Simulation summary

transition-state theory with Eckart tunneling on PW6B95-D3(BJ)//ωB97X-D3(BJ) run on gas-phase reaction WCl5 + Si(NH2)4 → W(NH2)Cl4 + SiCl(NH2)3, second reactant: a molecular model of an amino group; surface modeled: silicon nitride (remark: not checked against measurements; another of the model's groups binds in the highest saddle, which may lie too low; overstated, as the saddle lies below the reactants; strong spin-orbit coupling is left out) finished: log10 of the high-pressure-limit rate constant (cm³ molecule⁻¹ s⁻¹) at 100 °C = -12.8, log10 of the high-pressure-limit rate constant (cm³ molecule⁻¹ s⁻¹) at 200 °C = -13.6, log10 of the high-pressure-limit rate constant (cm³ molecule⁻¹ s⁻¹) at 300 °C = -14.1, log10 of the high-pressure-limit rate constant (cm³ molecule⁻¹ s⁻¹) at 400 °C = -14.5
transition-state theory with Eckart tunneling on PBE0-D3(BJ)//ωB97X-D3(BJ) run on the gas-phase silylation AlF3 + Si2H6 → Al(SiH3)F2 + SiH3F (remark: not checked against measurements) finished: log10 of the high-pressure-limit rate constant (cm³ molecule⁻¹ s⁻¹) at 100 °C = -23.2, log10 of the high-pressure-limit rate constant (cm³ molecule⁻¹ s⁻¹) at 200 °C = -21.2, log10 of the high-pressure-limit rate constant (cm³ molecule⁻¹ s⁻¹) at 300 °C = -19.9, log10 of the high-pressure-limit rate constant (cm³ molecule⁻¹ s⁻¹) at 400 °C = -18.9
transition-state theory with Eckart tunneling on PW6B95-D3(BJ)//ωB97X-D3(BJ) run on gas-phase reaction MoOF4 + HOSiH2OSiH2OH → MoO(OSiH2OSiH2OH)F3 + HF, second reactant: a molecular model of a pair of neighbouring silanols; surface modeled: silica (remark: not checked against measurements; a proton relay through the neighboring OH wasn't searched, and can be far lower) finished: log10 of the high-pressure-limit rate constant (cm³ molecule⁻¹ s⁻¹) at 100 °C = -16.4, log10 of the high-pressure-limit rate constant (cm³ molecule⁻¹ s⁻¹) at 200 °C = -16.3, log10 of the high-pressure-limit rate constant (cm³ molecule⁻¹ s⁻¹) at 300 °C = -16.2, log10 of the high-pressure-limit rate constant (cm³ molecule⁻¹ s⁻¹) at 400 °C = -16.1
transition-state theory with Eckart tunneling on CCSD(T)//ωB97X-D3(BJ) run on gas-phase ligand-exchange reaction SiHCl3 + Al(CH3)3 → SiHCl2CH3 + Al(CH3)2Cl (remark: not checked against measurements) finished: log10 of the high-pressure-limit rate constant (cm³ molecule⁻¹ s⁻¹) at 100 °C = -25.7, log10 of the high-pressure-limit rate constant (cm³ molecule⁻¹ s⁻¹) at 200 °C = -23.4, log10 of the high-pressure-limit rate constant (cm³ molecule⁻¹ s⁻¹) at 300 °C = -22.0, log10 of the high-pressure-limit rate constant (cm³ molecule⁻¹ s⁻¹) at 400 °C = -20.9
transition-state theory with Eckart tunneling on PW6B95-D3(BJ)//ωB97X-D3(BJ) run on gas-phase reaction Hf(CH3)2Cp2 + cyclo[OSiH2OSiH2] → Hf(OSiH2OSiH2CH3)(CH3)Cp2, second reactant: a molecular model of a siloxane ring of two Si; surface modeled: silica (remark: not checked against measurements; overstated, as the saddle lies below the reactants) finished: log10 of the high-pressure-limit rate constant (cm³ molecule⁻¹ s⁻¹) at 100 °C = -15.9, log10 of the high-pressure-limit rate constant (cm³ molecule⁻¹ s⁻¹) at 200 °C = -16.0, log10 of the high-pressure-limit rate constant (cm³ molecule⁻¹ s⁻¹) at 300 °C = -16.1, log10 of the high-pressure-limit rate constant (cm³ molecule⁻¹ s⁻¹) at 400 °C = -16.1
transition-state theory with Eckart tunneling on ωB97M-V//ωB97X-D3(BJ) run on bimolecular oxidative-addition reaction between Ru(CO)3(g) and CH3CH2I(g) producing Ru(C2H5)I(CO)3(g) (remark: this method missed its lab check on rates; a lower saddle may exist; part of the path wasn't followed, so the barrier may be higher; overstated, as the saddle lies below the reactants; may be far slower at low pressure; backside and radical paths weren't searched) finished: log10 of the high-pressure-limit rate constant (cm³ molecule⁻¹ s⁻¹) at 100 °C = -9.6, log10 of the high-pressure-limit rate constant (cm³ molecule⁻¹ s⁻¹) at 200 °C = -9.6, log10 of the high-pressure-limit rate constant (cm³ molecule⁻¹ s⁻¹) at 300 °C = -10.1, log10 of the high-pressure-limit rate constant (cm³ molecule⁻¹ s⁻¹) at 400 °C = -10.8
transition-state theory with Eckart tunneling on PW6B95-D3(BJ)//ωB97X-D3(BJ) run on the gas-phase ligand exchange Ni(CH2CHCH2)2 + Si2H6 → NiH(CH2CHCH2) + CH2CHCH2SiH2SiH3 (remark: not checked against measurements) finished: log10 of the high-pressure-limit rate constant (cm³ molecule⁻¹ s⁻¹) at 100 °C = -27.0, log10 of the high-pressure-limit rate constant (cm³ molecule⁻¹ s⁻¹) at 200 °C = -22.9, log10 of the high-pressure-limit rate constant (cm³ molecule⁻¹ s⁻¹) at 300 °C = -21.0, log10 of the high-pressure-limit rate constant (cm³ molecule⁻¹ s⁻¹) at 400 °C = -20.0
transition-state theory with Eckart tunneling on r2SCAN-D4//ωB97X-D3(BJ) run on oxygen atom transfer between OsO4 and CO to give OsO3 and CO2 in the gas phase (remark: the same calculation in ωB97M-V missed its lab check on rates; spin-contaminated) finished: log10 of the high-pressure-limit rate constant (cm³ molecule⁻¹ s⁻¹) at 100 °C = -29.4, log10 of the high-pressure-limit rate constant (cm³ molecule⁻¹ s⁻¹) at 200 °C = -25.8, log10 of the high-pressure-limit rate constant (cm³ molecule⁻¹ s⁻¹) at 300 °C = -23.4, log10 of the high-pressure-limit rate constant (cm³ molecule⁻¹ s⁻¹) at 400 °C = -21.7
transition-state theory with Eckart tunneling on r2SCAN-D4//ωB97X-D3(BJ) run on gas-phase silylation Cu(acac)2 + Si2H6 → Cu(SiH3)(acac) + SiH3OC(CH3)(CHC(CH3)(O)), acac: acetylacetonate (remark: not checked against measurements) finished: log10 of the high-pressure-limit rate constant (cm³ molecule⁻¹ s⁻¹) at 100 °C = -29.9, log10 of the high-pressure-limit rate constant (cm³ molecule⁻¹ s⁻¹) at 200 °C = -26.6, log10 of the high-pressure-limit rate constant (cm³ molecule⁻¹ s⁻¹) at 300 °C = -24.4, log10 of the high-pressure-limit rate constant (cm³ molecule⁻¹ s⁻¹) at 400 °C = -22.8
transition-state theory with Eckart tunneling on CCSD(T)//ωB97X-D3(BJ) run on gas-phase reaction NbCl5 + N2H4 → Nb(NH2NH)Cl4 + HCl (remark: the same calculation in ωB97M-V missed its lab check on rates; overstated, as the saddle lies below the reactants; its basis overbinds saddles with such heavy atoms, so the barrier is probably too low) finished: log10 of the high-pressure-limit rate constant (cm³ molecule⁻¹ s⁻¹) at 100 °C = -13.7, log10 of the high-pressure-limit rate constant (cm³ molecule⁻¹ s⁻¹) at 200 °C = -14.1, log10 of the high-pressure-limit rate constant (cm³ molecule⁻¹ s⁻¹) at 300 °C = -14.3, log10 of the high-pressure-limit rate constant (cm³ molecule⁻¹ s⁻¹) at 400 °C = -14.4
transition-state theory with Eckart tunneling on ωB97M-V//ωB97X-D3(BJ) run on gas-phase ligand-exchange reaction WO2Cl2 + Si2H6 → WH(O)2Cl + SiH3SiH2Cl (remark: not checked against measurements) finished: log10 of the high-pressure-limit rate constant (cm³ molecule⁻¹ s⁻¹) at 100 °C = -29.0, log10 of the high-pressure-limit rate constant (cm³ molecule⁻¹ s⁻¹) at 200 °C = -25.9, log10 of the high-pressure-limit rate constant (cm³ molecule⁻¹ s⁻¹) at 300 °C = -23.9, log10 of the high-pressure-limit rate constant (cm³ molecule⁻¹ s⁻¹) at 400 °C = -22.5
transition-state theory with Eckart tunneling on PW6B95-D3(BJ)//ωB97X-D3(BJ) run on the gas-phase reaction Ru(C2H5)Cp(CO) + SiH3OH → RuH(OSiH3)(C2H5)Cp(CO), second reactant: a molecular model of a lone silanol, in its smallest model; surface modeled: silica (remark: not checked against measurements) finished: log10 of the high-pressure-limit rate constant (cm³ molecule⁻¹ s⁻¹) at 100 °C = -27.0, log10 of the high-pressure-limit rate constant (cm³ molecule⁻¹ s⁻¹) at 200 °C = -24.6, log10 of the high-pressure-limit rate constant (cm³ molecule⁻¹ s⁻¹) at 300 °C = -22.9, log10 of the high-pressure-limit rate constant (cm³ molecule⁻¹ s⁻¹) at 400 °C = -21.7